ZrWCu6 (Pmm2)
functional: MACE-MPA-0 (machine-learned potential)
bulk modulus B$_0$: 155 GPa

Cs$_2$ClI (R$\bar{3}$m)
functional: MACE-MPA-0 (machine-learned potential)
bulk modulus B$_0$: 8 GPa

Ge$_4$PbC$_3$ (P3m1)
functional: PET-OMAD-S (machine-learned potential)
bulk modulus B$_0$: 96 GPa

Fe3GaC (Pm-3m)
functional: MACE-MPA-0 (machine-learned potential)
bulk modulus B$_0$: 222 GPa

barium lead titanium oxide (Ba$_2$PbTiO$_6$) (Fm$\bar{3}$m)
functional: GGA-PBEsol
bulk modulus B$_0$: 147 GPa

rocksalt hafnium mononitride
functional: CHGNet 0.3.0 (machine-learned potential)
bulk modulus B$_0$: 248 GPa
expt.: bulk modulus 306 GPa (rock salt)

CsP$_2$BiSe$_6$ (P2$_1$)
functional: PET-OMat-S (machine-learned potential)
bulk modulus B$_0$: 10 GPa

HfZrCl4F4 (P2)
functional: SevenNet-l3i5+D3(BJ) (machine-learned potential)
bulk modulus B$_0$: 10 GPa

magnesium cobalt oxide (MgCoO$_2$) (R$\bar{3}$m)
functional: PET-OMat-S (machine-learned potential)
bulk modulus B$_0$: 145 GPa

InGa$_2$NAs$_2$ (P3m1)
functional: GGA-PBE
bulk modulus B$_0$: 64 GPa

intermetallic Ag$_5$NiSn$_2$ (Pmmn)
functional: PET-OMat-S (machine-learned potential)
bulk modulus B$_0$: 80 GPa

Ga$_7$As$_6$Sb (R3m)
functional: PET-OMAD-S (machine-learned potential)
bulk modulus B$_0$: 60 GPa

hafnium tin selenide (HfSnSe$_4$) (P$\bar{3}$m1)
functional: rev-vdW-DF2
bulk modulus B$_0$: 33 GPa

SiGe (P3m1)
functional: Tersoff (force field)
bulk modulus B$_0$: 86 GPa

SbTaO4 (Cmmm)
functional: GGA-PBEsol
bulk modulus B$_0$: 160 GPa

GaAl$_2$P$_2$As (Cm)
functional: SevenNet-l3i5 (machine-learned potential)
bulk modulus B$_0$: 76 GPa

yttrium scandium gallium nitride (YScGaN$_3$) (P3m1)
functional: GGA-PBEsol
bulk modulus B$_0$: 195 GPa

lutetium indium gallium oxide (LuIn$_2$GaO$_6$) (R3)
functional: MACE-MPA-0+D3(BJ) (machine-learned potential)
bulk modulus B$_0$: 163 GPa

rutile germanium oxide
functional: rigid-ion Morse (force field)
bulk modulus B$_0$: 281 GPa
expt.: bulk modulus 257.6 GPa (rutile, ultrasonics)

wurtzite MgTe (P63mc)
functional: GGA-PBE
bulk modulus B$_0$: 34 GPa

In$_2$TeSe (R3m)
functional: PET-MAD-S 1.6+D3(BJ) (machine-learned potential)
bulk modulus B$_0$: 27 GPa

thallium gold oxide (TlAu$_7$O$_4$) (C2/m)
functional: SevenNet-l3i5 (machine-learned potential)
bulk modulus B$_0$: 57 GPa

HfMoN2 (P-3m1)
functional: PET-OMat-S (machine-learned potential)
bulk modulus B$_0$: 274 GPa

CuGaSTe (Aem2)
functional: PET-MAD-S 1.6 (machine-learned potential)
bulk modulus B$_0$: 61 GPa